First-principles data

Task: estimate the r2SCAN+U result for monoclinic PuLiCl5 (C2/c).
Answer: Pu atomic magnetic moment μ(Pu) 3.86 μ_B

Q: What does r2SCAN+rVV10 give for triclinic C18H20MnN4O6S2 (P-1)?
A: The Mn atomic magnetic moment μ(Mn) is 4.12 μ_B.

Task: estimate the r2SCAN+U result for cubic Sn3MnBa4O12 (Im-3m).
Answer: Mn atomic magnetic moment μ(Mn) 2.73 μ_B

Task: estimate the r2SCAN+rVV10 result for triclinic C20H34N2NiO4P2S4 (P-1).
Answer: N atomic magnetic moment μ(N) 0.03 μ_B and Ni atomic magnetic moment μ(Ni) 1.48 μ_B

Task: estimate the r2SCAN+rVV10 result for hexagonal Ce5Sb3 (P63/mcm).
Answer: Sb atomic magnetic moment μ(Sb) -0.04 μ_B

Q: What does r2SCAN+U+rVV10 give for monoclinic CoBr2·4H2O (P21/c)?
A: The Co atomic magnetic moment μ(Co) is 2.61 μ_B.

Q: What does r2SCAN meta-GGA give for Fr2NaCmF6 (Fm-3m)?
A: The magnetic moment per Cm site is 6.36 μ_B.

Task: estimate the r2SCAN meta-GGA result for rhombohedral NpC (R-3m).
Answer: Np atomic magnetic moment μ(Np) 2.71 μ_B and C atomic magnetic moment μ(C) -0.29 μ_B
Experiment gives NpC (NaCl type, Fm-3m) an ordered moment of 2.1 μB (for Np).